{"formula": "orthorhombic WPd3", "sg": "Pmmn", "xc": "HSE06 hybrid DFT", "density of states within about 0.2 eV of the Fermi level [states/eV per atom]": 0.478}
{"formula": "tetragonal Li2BaAs2", "sg": "I4/mmm", "xc": "vdW-DF-cx", "shear modulus (Hill average) [GPa]": 36.38, "Young's modulus (Hill average) [GPa]": 84.12, "Poisson's ratio (Hill average)": 0.156, "longitudinal speed of sound in a polycrystal [km/s]": 4.439, "transverse speed of sound in a polycrystal [km/s]": 2.834, "elastic Debye temperature [K]": 330.6}
{"formula": "orthorhombic BiInO3", "sg": "Pnma", "xc": "BEEF-vdW", "calculated widest gap near the Fermi level [eV]": 2.635, "calculated gap between filled and empty levels [eV]": 2.635}
{"formula": "monoclinic Zn6S5Se", "sg": "C2", "xc": "HSE06 hybrid DFT", "lattice constant a [Å]": 12.23, "lattice constant b [Å]": 5.470, "lattice constant c [Å]": 7.736}